Relaxed structures from a DFT study of Al(CH3CH(CH2)CH3)F adsorbed on Al/Ru-terminated RuAl(110)

They can include metastable forms and reference structures, such as a clean host or a free molecule. Learned potentials proposed many of the starting structures, and made any amorphous part.

A slab (Al33C4FH9Ru32), relaxed in rev-vdW-DF2 with the first 32 atoms held:
79
Lattice="10.3674 0 0 -3.4558 9.7744 0 0 0 25" pbc="T T F"
Ru 0.864 1.222 6
Al 3.456 1.222 6
Ru 6.048 1.222 6
Al 8.639 1.222 6
Al 0 3.665 6
Ru 2.592 3.665 6
Al 5.184 3.665 6
Ru 7.776 3.665 6
Ru -0.864 6.109 6
Al 1.728 6.109 6
Ru 4.32 6.109 6
Al 6.912 6.109 6
Al -1.728 8.553 6
Ru 0.864 8.553 6
Al 3.456 8.553 6
Ru 6.048 8.553 6
Al 0 0 8.116
Ru 2.592 0 8.116
Al 5.184 0 8.116
Ru 7.776 0 8.116
Ru -0.864 2.444 8.116
Al 1.728 2.444 8.116
Ru 4.32 2.444 8.116
Al 6.912 2.444 8.116
Al -1.728 4.887 8.116
Ru 0.864 4.887 8.116
Al 3.456 4.887 8.116
Ru 6.048 4.887 8.116
Ru -2.592 7.331 8.116
Al 0 7.331 8.116
Ru 2.592 7.331 8.116
Al 5.184 7.331 8.116
Ru 0.852 1.229 10.216
Al 3.432 1.208 10.166
Ru 6.044 1.209 10.196
Al 8.637 1.224 10.228
Al -0.003 3.658 10.225
Al 5.182 3.666 10.223
Ru 7.786 3.673 10.196
Ru -0.86 6.111 10.204
Al 1.72 6.115 10.187
Al 6.917 6.136 10.166
Ru 0.863 8.548 10.204
Al -1.734 8.557 10.222
Al 3.462 8.557 10.225
Ru 6.037 8.561 10.216
Ru 2.596 3.688 10.26
Ru 4.3 6.097 10.26
Al 6.894 2.456 12.229
Ru 2.619 0.043 12.302
Ru 7.788 0.017 12.346
Ru 4.305 2.344 12.282
Ru 9.491 2.426 12.346
Al -1.667 4.881 12.333
Ru 0.9 4.926 12.285
Ru 6.137 4.934 12.282
Ru 2.568 7.284 12.285
Ru 7.744 7.29 12.302
Al -0.043 7.361 12.341
Al 1.754 9.719 12.332
Al -3.427 9.754 12.349
Al 1.692 2.46 12.36
Al 5.156 7.359 12.36
Al 3.507 4.851 12.556
Al 5.302 3.582 14.266
H 7.197 0.702 14.438
H 8.648 2.751 14.438
F 3.839 4.615 14.565
C 7.207 0.689 15.562
C 8.663 2.745 15.562
H 8.034 0.033 15.869
H 6.257 0.232 15.875
H 9.557 2.182 15.869
H 8.78 3.793 15.876
C 6.127 2.998 15.983
C 7.385 2.107 16.112
H 5.293 2.511 16.526
H 6.31 3.947 16.525
H 7.564 1.98 17.2

A slab (Al33C4FH9Ru32), relaxed in rev-vdW-DF2 with the first 32 atoms held:
79
Lattice="10.3674 0 0 -3.4558 9.7744 0 0 0 25" pbc="T T F"
Ru 0.864 1.222 6
Al 3.456 1.222 6
Ru 6.048 1.222 6
Al 8.639 1.222 6
Al 0 3.665 6
Ru 2.592 3.665 6
Al 5.184 3.665 6
Ru 7.776 3.665 6
Ru -0.864 6.109 6
Al 1.728 6.109 6
Ru 4.32 6.109 6
Al 6.912 6.109 6
Al -1.728 8.553 6
Ru 0.864 8.553 6
Al 3.456 8.553 6
Ru 6.048 8.553 6
Al 0 0 8.116
Ru 2.592 0 8.116
Al 5.184 0 8.116
Ru 7.776 0 8.116
Ru -0.864 2.444 8.116
Al 1.728 2.444 8.116
Ru 4.32 2.444 8.116
Al 6.912 2.444 8.116
Al -1.728 4.887 8.116
Ru 0.864 4.887 8.116
Al 3.456 4.887 8.116
Ru 6.048 4.887 8.116
Ru -2.592 7.331 8.116
Al 0 7.331 8.116
Ru 2.592 7.331 8.116
Al 5.184 7.331 8.116
Ru 0.865 1.215 10.212
Al 3.453 1.227 10.206
Ru 6.052 1.226 10.213
Al 8.648 1.231 10.164
Al -0.005 3.66 10.223
Ru 2.574 3.669 10.205
Al 5.173 3.667 10.215
Ru 7.77 3.663 10.204
Ru -0.855 6.099 10.211
Al 1.733 6.122 10.248
Ru 4.32 6.122 10.217
Al 6.919 6.109 10.2
Al -1.722 8.546 10.215
Ru 0.872 8.549 10.216
Ru 6.05 8.553 10.211
Al 3.445 8.544 10.274
Ru 2.604 0.013 12.299
Ru 7.833 0.082 12.336
Al 1.691 2.443 12.34
Ru 4.284 2.44 12.3
Ru 9.455 2.37 12.289
Al -1.712 4.845 12.326
Ru 0.859 4.873 12.331
Al 3.472 4.873 12.295
Ru 6.063 4.917 12.288
Al -0.011 7.338 12.327
Ru 7.772 7.295 12.296
Al 5.17 7.373 12.315
Al 1.739 9.772 12.284
Al 6.859 2.48 12.352
Al -3.41 9.732 12.357
Ru 2.564 7.293 12.514
H 0.545 5.226 14.299
Al 3.375 8.772 14.287
H 3.353 5.697 14.633
C 2.902 6.69 14.785
C 0.921 5.235 15.365
H 3.717 7.12 15.432
H 1.567 4.357 15.514
H 0.957 7.375 15.502
C 1.651 6.533 15.682
F 3.153 9.451 15.803
H 0.009 5.112 15.969
C 2.042 6.55 17.166
H 2.744 5.729 17.39
H 2.522 7.502 17.431
H 1.158 6.421 17.809

A slab (Al33C4FH9Ru32), relaxed in rev-vdW-DF2 with the first 32 atoms held:
79
Lattice="10.3674 0 0 -3.4558 9.7744 0 0 0 25" pbc="T T F"
Ru 0.864 1.222 6
Al 3.456 1.222 6
Ru 6.048 1.222 6
Al 8.639 1.222 6
Al 0 3.665 6
Ru 2.592 3.665 6
Al 5.184 3.665 6
Ru 7.776 3.665 6
Ru -0.864 6.109 6
Al 1.728 6.109 6
Ru 4.32 6.109 6
Al 6.912 6.109 6
Al -1.728 8.553 6
Ru 0.864 8.553 6
Al 3.456 8.553 6
Ru 6.048 8.553 6
Al 0 0 8.116
Ru 2.592 0 8.116
Al 5.184 0 8.116
Ru 7.776 0 8.116
Ru -0.864 2.444 8.116
Al 1.728 2.444 8.116
Ru 4.32 2.444 8.116
Al 6.912 2.444 8.116
Al -1.728 4.887 8.116
Ru 0.864 4.887 8.116
Al 3.456 4.887 8.116
Ru 6.048 4.887 8.116
Ru -2.592 7.331 8.116
Al 0 7.331 8.116
Ru 2.592 7.331 8.116
Al 5.184 7.331 8.116
Ru 0.86 1.212 10.198
Al 3.458 1.222 10.228
Ru 6.04 1.23 10.212
Al 8.625 1.212 10.179
Al 0.002 3.672 10.234
Ru 2.604 3.672 10.195
Al 5.182 3.662 10.234
Ru 7.771 3.677 10.22
Ru -0.877 6.11 10.225
Al 1.727 6.118 10.195
Ru 4.322 6.109 10.21
Al 6.906 6.113 10.202
Ru 6.049 8.549 10.209
Al -1.724 8.557 10.233
Ru 0.855 8.555 10.212
Al 3.451 8.555 10.218
Al 1.711 2.456 12.226
Ru 2.611 0.018 12.341
Ru 7.808 0.038 12.298
Ru 4.314 2.427 12.344
Ru 9.473 2.379 12.312
Ru 0.922 4.907 12.343
Al 3.496 4.874 12.341
Ru 6.079 4.924 12.303
Ru 2.572 7.296 12.303
Ru 7.76 7.29 12.304
Al 5.154 7.359 12.343
Al -3.422 9.74 12.339
Al 1.763 9.749 12.323
Al 6.882 2.465 12.352
Al -1.678 4.848 12.358
Al -0.019 7.347 12.354
H 2.162 0.779 14.255
Al 0.174 3.414 14.39
H 3.692 2.719 14.451
H 4.502 1.264 15.169
C 2.317 1.224 15.311
C 3.659 1.96 15.28
F -0.763 4.429 15.37
C 1.153 2.152 15.633
H 0.297 1.562 16.014
H -0.259 9.106 15.963
C 2.376 0.01 16.242
H 3.815 2.543 16.203
H -2.021 9.216 16.205
H 1.449 2.829 16.457
H 2.532 0.337 17.283

A slab (Al33C4FH9Ru32), relaxed in rev-vdW-DF2 with the first 32 atoms held:
79
Lattice="10.3674 0 0 -3.4558 9.7744 0 0 0 25" pbc="T T F"
Ru 0.864 1.222 6
Al 3.456 1.222 6
Ru 6.048 1.222 6
Al 8.639 1.222 6
Al 0 3.665 6
Ru 2.592 3.665 6
Al 5.184 3.665 6
Ru 7.776 3.665 6
Ru -0.864 6.109 6
Al 1.728 6.109 6
Ru 4.32 6.109 6
Al 6.912 6.109 6
Al -1.728 8.553 6
Ru 0.864 8.553 6
Al 3.456 8.553 6
Ru 6.048 8.553 6
Al 0 0 8.116
Ru 2.592 0 8.116
Al 5.184 0 8.116
Ru 7.776 0 8.116
Ru -0.864 2.444 8.116
Al 1.728 2.444 8.116
Ru 4.32 2.444 8.116
Al 6.912 2.444 8.116
Al -1.728 4.887 8.116
Ru 0.864 4.887 8.116
Al 3.456 4.887 8.116
Ru 6.048 4.887 8.116
Ru -2.592 7.331 8.116
Al 0 7.331 8.116
Ru 2.592 7.331 8.116
Al 5.184 7.331 8.116
Ru 0.865 1.224 10.21
Al 3.463 1.234 10.163
Ru 6.047 1.216 10.203
Al 8.637 1.227 10.201
Al -0.008 3.669 10.213
Ru 2.586 3.664 10.209
Al 5.183 3.662 10.227
Ru 7.763 3.67 10.21
Ru -0.87 6.117 10.216
Al 1.733 6.108 10.206
Ru 4.33 6.093 10.204
Al 3.462 8.544 10.214
Ru 0.866 8.558 10.213
Ru 6.061 8.556 10.218
Al 6.922 6.117 10.258
Al -1.735 8.537 10.275
Al 0.043 0.002 12.313
Ru 7.797 0.023 12.29
Ru 2.65 0.08 12.328
Ru 4.269 2.375 12.288
Al 6.87 2.444 12.324
Ru 9.474 2.431 12.294
Al -1.722 4.882 12.315
Ru 0.871 4.9 12.297
Al 3.464 4.853 12.332
Ru 6.035 4.877 12.348
Al -0.008 7.34 12.288
Ru 2.597 7.298 12.299
Al 5.163 7.338 12.291
Al 1.678 2.472 12.354
Al 1.779 9.739 12.351
Ru 7.752 7.296 12.529
H 6.556 4.655 14.284
Al -1.505 8.563 14.295
H 5.997 7.654 14.635
C 7.055 7.434 14.841
H -1.4 5.237 15.049
H 5.142 5.459 15.134
C 6.169 5.092 15.257
H 7.267 8.304 15.521
C 7.123 6.178 15.741
F -0.79 8.742 15.803
H 6.15 4.224 15.934
C -1.843 5.62 15.984
H -1.164 6.386 16.387
H 8.488 4.785 16.7
H 6.729 6.502 16.726

A slab (Al33C4FH9Ru32), relaxed in rev-vdW-DF2 with the first 32 atoms held:
79
Lattice="10.3674 0 0 -3.4558 9.7744 0 0 0 25" pbc="T T F"
Ru 0.864 1.222 6
Al 3.456 1.222 6
Ru 6.048 1.222 6
Al 8.639 1.222 6
Al 0 3.665 6
Ru 2.592 3.665 6
Al 5.184 3.665 6
Ru 7.776 3.665 6
Ru -0.864 6.109 6
Al 1.728 6.109 6
Ru 4.32 6.109 6
Al 6.912 6.109 6
Al -1.728 8.553 6
Ru 0.864 8.553 6
Al 3.456 8.553 6
Ru 6.048 8.553 6
Al 0 0 8.116
Ru 2.592 0 8.116
Al 5.184 0 8.116
Ru 7.776 0 8.116
Ru -0.864 2.444 8.116
Al 1.728 2.444 8.116
Ru 4.32 2.444 8.116
Al 6.912 2.444 8.116
Al -1.728 4.887 8.116
Ru 0.864 4.887 8.116
Al 3.456 4.887 8.116
Ru 6.048 4.887 8.116
Ru -2.592 7.331 8.116
Al 0 7.331 8.116
Ru 2.592 7.331 8.116
Al 5.184 7.331 8.116
Ru 0.865 1.219 10.211
Al 3.454 1.214 10.202
Ru 6.038 1.227 10.203
Al 8.63 1.204 10.175
Ru 2.591 3.658 10.216
Al 5.185 3.681 10.232
Ru 7.771 3.656 10.204
Ru -0.858 6.116 10.202
Al 1.719 6.092 10.229
Ru 4.316 6.115 10.214
Al 6.904 6.101 10.225
Ru 6.063 8.547 10.212
Al -1.718 8.553 10.219
Ru 0.878 8.55 10.21
Al 3.47 8.564 10.214
Al 0.01 3.682 10.255
Al 8.626 4.882 12.238
Ru 2.622 0.019 12.305
Al 5.227 0 12.341
Ru 7.815 0.051 12.305
Ru 4.283 2.418 12.289
Ru 9.461 2.401 12.338
Al 1.674 2.45 12.326
Al 6.87 2.461 12.324
Al 3.455 4.879 12.331
Ru -2.586 7.335 12.304
Ru 2.602 7.343 12.286
Al -0.001 7.352 12.33
Al 5.179 7.363 12.341
Ru 0.859 4.939 12.397
Ru 6.03 4.916 12.36
Al -3.419 9.764 12.358
H 6.663 4.693 14.338
Al -0.526 3.609 14.447
F 0.926 4.496 14.803
H -1.856 6.297 15.011
C 6.388 4.561 15.431
H 5.946 3.56 15.536
H 5.628 5.317 15.67
H 8.176 2.624 16.127
C 8.681 3.604 16.072
C -2.112 6.128 16.078
C 7.652 4.737 16.276
H 7.549 6.92 16.369
H -1.187 6.256 16.66
H -0.957 3.631 16.904
H 7.309 4.679 17.33
